Simulation summary

the splitting of a free, rearranged NiHF⁺ ion into neutral NiF and a singly charged hydrogen cation was studied in ωB97M-V//ωB97X-D3(BJ) (remark: not checked against measurements), where its dissociation energy at 0 K equals 8.28 eV.

the gas-phase dissociative electron attachment e⁻ + HfCpH → HfH + Cp⁻ was studied in ωB97M-V//ωB97X-D3(BJ) (remark: not checked against measurements; a ground state's spin is unsure; spin-contaminated; a structure keeps a stray imaginary mode), where its thermochemical threshold energy at 0 K equals 2.76 eV.

Molybdenum at an interstitial site in GaN (μ_tot(q = +3) = 3 μB, μ_tot(q = +2) = 2 μB) was studied in DD-r2SCAN (remark: such barriers missed their lab check, and real ones can be far lower), where its Marcus capture barrier (electron capture at charge +3) equals 0.42 eV, its classical capture barrier from the configuration-coordinate curves (hole capture at charge +2) equals 0.45 eV and its Marcus capture barrier (hole capture at charge +2) equals 0.39 eV.

The band of the bend of SiH bonded to Ge and two Si (2 modes per cell) at the reacting site after the step GeH4(g) → GeH3* + H* (at the two atoms of one dimer (bare Si and bare Ge)) on Si (001) (2×1 phase, H-capped elsewhere) (cell area 2.4 nm²) was studied in PBEsol (remark: the product may have lower forms), where its harmonic wavenumber (intensity-weighted mean) equals 585 cm-1.

Al on Sn's site next to a vacancy of O in rutile SnO2 in P42/mnm (charge +2, spin 1/2, about Cs symmetry, nucleus: Sn with 6 O at 2.02 to 2.24 Å, 2.24 Å from the atom with the most spin) was studied in HSE06 (remark: the isotropic part lacks core polarization), where its isotropic ¹¹⁹Sn hyperfine coupling a equals 98.5 MHz and its axial ¹¹⁹Sn hyperfine coupling b (A∥ = a + 2b) equals 5.91 MHz.

Within transition-state theory on ωB97M-V//r2SCAN+rVV10, the reaction O-H* + Hf(NMe2)4 → O-Hf(NMe2)3* + HNMe2 (Hf(NMe2)4 = tetrakis(dimethylamido)hafnium) at a full inhibitor layer of pyrrole (bound by pyrrole + OH* → C4H4N* + H2O; 3.3 per nm²), less one molecule per cell, on amorphous HfO2 with 6.7 OH/nm² (surface cell area 1.19 nm², p = 10 Pa) (remark: not checked against measurements; from a constrained structure, not a true saddle; one patch of a glass that a learned potential made; the top may be a constrained point on the way into the layer; with estimated vibrations) is found to have a log10 of the net rate per site in s⁻¹, ignoring competing reactions (150 °C) of 3.8, a log10 of the net rate per site in s⁻¹, ignoring competing reactions (250 °C) of 2.1 and a log10 of the net rate per site in s⁻¹, ignoring competing reactions (350 °C) of 0.5.

Within LAK on r2SCAN geometries, an O atom (bonded to 1 In and 3 Zn; 3.90 Å from the defect) at an O vacancy (charge +2; the missing O was bonded to 1 Ga and 3 Zn; nearest metals Ga at 2.3 Å, Zn at 2.6 Å, Zn at 3.1 Å, Zn at 3.5 Å and Ga at 3.6 Å) in amorphous InGaZnO4 of low density (5.53 g/cm³) (remark: such values missed their lab check; a learned potential made the glass; the sign means little, as η is near 1) is found to have a quadrupole coupling C_Q of ¹⁷O of 3.00 MHz.

the Ru adatom on Ru/Si-terminated Pnma Ru2Si(010) (unreconstructed) was studied in PBEsol + transition-state theory with r2SCAN vibrations (remark: the same calculation in r2SCAN missed its lab check on pure metals' adatoms; its lowest form is Ru on Si's site plus Si adatom; this ideal face wouldn't be stable in equilibrium), where its log10 of the defect's own diffusion coefficient in cm²/s at 300 °C (along [100]) equals -9.3, its log10 of the surface mass-transport diffusivity δD in cm³/s at 100 °C (along [100], stoichiometric crystal) equals -38.0, its log10 of the surface mass-transport diffusivity δD in cm³/s at 300 °C (along [100], stoichiometric crystal) equals -28.3 and its log10 of the surface mass-transport diffusivity δD in cm³/s at 400 °C (along [100], stoichiometric crystal) equals -25.6.

the aqueous cleavage of the Si-O bond of Si((CH2)3NH2)(OH)2-OSiH3 (a cluster model of a low-k film or a silane's monolayer) by HF2⁻ (associative pathway, 3 additional explicit waters, etchant concentration 1 mol/L) was studied in LC-ωPBE-D3(BJ)/SMD//B3LYP-D4 (remark: this method missed its lab check), where its Gibbs energy barrier at 25 °C (largest rise from the reactants or any minimum reached first) equals 55.0 kJ/mol and its log10 of the Eyring rate per bond in s⁻¹ (25 °C, 1 mol/L of etchant) equals 3.2.

Within r2SCAN-D4//ωB97X-D3(BJ), the gas-phase dissociation NHtBu → (CH3)2CNH + CH3 (parent molecule: tert-butylaminyl radical) (remark: not checked against measurements) is found to have a bond dissociation energy at 0 K of 0.57 eV.

SiHN(C(CH3)(NCH3))(CH3) adsorbed on Ru(0001) was studied in RPBE//rev-vdW-DF2 (remark: the same calculation in rev-vdW-DF2 missed its lab check), where its formation energy (against CH4(g), NH3(g), SiH4(g) and H2(g)) equals 4.02 eV.

the gas-phase dissociative ionization e⁻ + Hguan → CH3CHNC(N(CH3)2)NHCH(CH3)2 + CH3⁺ + 2 e⁻ (parent molecule: N,N'-diisopropyl-N'',N''-dimethylguanidine) was studied in r2SCAN-D4//ωB97X-D3(BJ), where its thermochemical threshold energy at 0 K equals 12.95 eV.

Within PBE0-D3(BJ)//ωB97X-D3(BJ), electron-impact cracking of SeOF2 gas to SeOF⁺ + F + 2e⁻ (remark: not checked against measurements) is found to have a thermochemical threshold energy at 0 K of 13.59 eV.

a 6-atom W cluster on monolayer MoS2 (unreacted with the surface) was studied in PBEsol (remark: the same calculation in r2SCAN+rVV10 missed its lab check; rests on an intact structure that is metastable against reacting with the surface), where its energy of the heaped or upright form less the flat-lying form equals -3.60 eV.

An O vacancy (charge +1; the missing O was bonded to 3 In; nearest metals In at 2.0 Å, In at 2.0 Å, In at 2.3 Å, Zn at 3.4 Å and Zn at 3.5 Å) in amorphous oxide of In and Zn in the atomic ratio 5:1 was studied in LAK on r2SCAN geometries (remark: not checked against measurements; a learned potential made the glass; it may ionize in a larger cell; this form is never the stable one in HSE06), where its standard deviation of the whole ESR pattern from In, Ga and H hyperfine splittings equals 303.1 mT, its standard deviation of the whole ESR pattern from In, Ga and H hyperfine splittings (without the nucleus that adds most) equals 44.8 mT and its participation ratio of the spin (as a share of a cell of about 170 atoms) equals 0.060.

Within RPBE, I(0.25 ML)/Cu(100) (remark: the added element's arrangement is assumed) is found to have a work function of 4.41 eV.

the C54-TiSi2(001)/O (28.8 nm⁻²)/C54-TiSi2(001) junction (bottom-to-top sequence, in-plane close-packed directions aligned, indexed with a < b < c) was studied in LDA + Landauer transport (remark: the same calculation in r2SCAN missed its lab check on sharp joins of pure metals; an idealized interface; tunneling, so only an order of magnitude; its magnetic state is unsure; a lower structure may exist), where its specific resistance of one spin channel alone (spin up) equals 1390 fΩ m² and its specific resistance of one spin channel alone (spin down) equals 1390 fΩ m².

Within ωB97M-V//ωB97X-D3(BJ), electron-impact cracking of C2F5CN gas to CF2CF2CN⁺ + F + 2e⁻ (parent molecule: pentafluoropropionitrile) is found to have a thermochemical threshold energy at 0 K of 14.66 eV.

Within HSE06 (relaxed in HSE06), H_O (one H on an O site) in amorphous In-Sn-Zn oxide with In:Sn:Zn = 3:1:2 (averaged over sites) (remark: a learned potential made the glass; not checked against measurements; leaves out levels buried in the valence band, so may be too shallow; some of its traps are shallow in r2SCAN, and may ionise in a larger cell) is found to have a filled Kohn-Sham defect level relative to the conduction band minimum (charge -1) of -0.62 eV.

the gas-phase dissociation TiCl3(SMe)⁺ → TiCl2(SMe) + Cl⁺ was studied in ωB97M-V//ωB97X-D3(BJ) (remark: not checked against measurements), where its dissociation energy at 0 K equals 7.58 eV.

Within ωB97M-V//ωB97X-D3(BJ), the gas-phase dissociation BF3(py)⁻ → BF2(py)⁻ + F (py: pyridine) (remark: not checked against measurements) is found to have a dissociation energy at 0 K of 6.24 eV.

Within transition-state theory on optB88-vdW//r2SCAN+rVV10, the reaction Hf(NMe2)4 → Hf(NMe2)3* + NMe2* (Hf(NMe2)4 = tetrakis(dimethylamido)hafnium) at a full inhibitor layer of butylphosphonic acid (bound by BuPO3H2 → PC4H10O3* + ½ H2; 5.4 per nm²) on clean W(110) surface (surface cell area 1.48 nm², p = 10 Pa) (remark: not checked against measurements; a structure isn't fully relaxed; a surface atom is drawn up, over an unknown barrier; from a constrained structure, not a true saddle; its electronic state is in doubt; the inhibitors move aside, over an unknown barrier; with estimated vibrations) is found to have a log10 of the rate constant of the reaction from the adsorbed state in s⁻¹ (250 °C) of -102.0.

Within r2SCAN-D4/SMD//B3LYP-D4, aqueous-phase scission of the tin–oxygen bond in Sn(OH)3-OSn(OH)3 (a molecular model for SnO2) by H2O2 (whose oxygen–oxygen bond stays intact) (extra explicit waters: 3, etchant: 1 M, path: new group binds to the metal first) (remark: this method missed its lab check; includes the metal's uptake of water; the metal may hold too few waters; forms with a further bridge, which can be much lower, were left out) is found to have a Gibbs energy of the product complex relative to the separated reactants (25 °C) of -50.5 kJ/mol.

Within DD-r2SCAN, Ta on Hf's site in HfZrO4 in Pc (an ordered alloy, in its lowest form at each charge) (remark: not checked against measurements) is found to have a lowest principal value of the elastic dipole (positive if it expands the crystal) (charge +1, Fermi level at the valence band top) of -7.8 eV, a middle principal value of the elastic dipole (positive if it expands the crystal) (charge +1, Fermi level at the valence band top) of -5.7 eV and a highest principal value of the elastic dipole (positive if it expands the crystal) (charge +1, Fermi level at the valence band top) of -2.2 eV.

Within r2SCAN, Sb on B's site at the intrinsic stacking fault on (111) in BN in F-43m (charge 0) is found to have a Bader charge of Sb (on the site nearest the fault plane) of 1.85 e, a distance from Sb to its nearest atom (on the site nearest the fault plane) of 1.968 Å, a Bader charge of Sb (far from the fault) of 1.92 e, a distance from Sb to its nearest atom (far from the fault) of 1.924 Å and a relaxation volume (far from the fault) of 18.3 Å³.

dissociative electron capture by gaseous PdO2 to give PdO + O⁻ was studied in r2SCAN-D4//ωB97X-D3(BJ) (remark: not checked against measurements; a ground state's spin is unsure), where its thermochemical threshold energy at 0 K equals 1.78 eV.

MoSi2 (C11b structure) with Mo replaced by Al at the (112)[1-10] STGB (solute coverage of 2.44 nm⁻²) was studied in LAK + Landauer transport (remark: the same calculation in r2SCAN missed its lab check on pure metals' clean boundaries; may not be converged; sensitive to the cell, as the crystal has few channels), where its specific resistance added to the clean boundary's equals 4.8 fΩ m², its specific resistance equals 21.2 fΩ m², its mean electron reflection probability equals 71.1 % and its Landauer conductance per area equals 0.03361 ×10¹⁵ S/m².

A substitutional ruthenium impurity at the nitrogen site in HfN in No. 225 (element-rich limits at μ_i = μ_i(pure element) or where a vacancy formation energy reaches zero, other compounds neglected) was studied in r2SCAN (remark: not checked against measurements), where its solution energy (Hf-rich, Ru from bulk Ru) equals 4.06 eV and its solution energy (N-rich, Ru from bulk Ru) equals 4.95 eV.

One NH3 molecule in organosilicate glass (SiCOH) with CH2 as a quarter of its bridges (modelled as Si32C16O48H32) (at one cell's bottleneck, in a ring of 8 Si, 3 C and 5 O atoms, centred 2.3 Å from the nearest atom of the undisturbed glass, closest contact H to H 1.88 Å) was studied in rev-vdW-DF2 on r2SCAN+rVV10 geometries (remark: not checked against measurements; the glass is a bond-switching model), where its barrier to permeation (highest point of the easiest path through the glass, relative to the free gas) equals 0.21 eV and its barrier to diffusion (highest point of the easiest path through the glass, relative to the lowest site) equals 0.66 eV.

Within LDA on r2SCAN+rVV10 geometries, Si dopant on the Zr site at the 180° (010) domain wall in orthorhombic Pca2_1 ZrO2 (defect at (0, 0, 0) of the nonpolar prototype cell, charge state 0, one per 54 Å² of a wall that preserves the tetragonal pattern and polar-layer registry and moves with each O staying in its cation tetrahedron) (remark: not checked against measurements) is found to have a barrier for the same area of wall without the defect of 0.174 eV.

Within r2SCAN+rVV10//rev-vdW-DF2, the reaction Ti(C2H5)I3* + H* → TiI3* + C2H6* on Al-terminated γ-TiAl(110) (remark: the same calculation in rev-vdW-DF2 missed its lab check; a much lower path may exist; the slab's lower magnetic state isn't used) is found to have an activation barrier from the separately adsorbed reactants of 1.49 eV.

Within r2SCAN, InGaZnO4 (R3m) with Ta on 6.25% of the Ga sites (7.7×10²⁰ cm⁻³) (crystal with Ga and Zn in separate layers, periodic array of neutral dopants, at the undoped r2SCAN lattice, no spin-orbit coupling) (remark: not checked against measurements) is found to have a mean energy of the second-lowest Ta d level in the conduction band (above the valence band edge) of 4.41 eV, a bottom of the second-lowest Ta d level in the conduction band (above the valence band edge) of 4.35 eV, a top of the second-lowest Ta d level in the conduction band (above the valence band edge) of 4.46 eV, a filling of the second-lowest Ta d level in the conduction band of 0.0 % and a share on Ta of the second-lowest Ta d level in the conduction band of 50 %.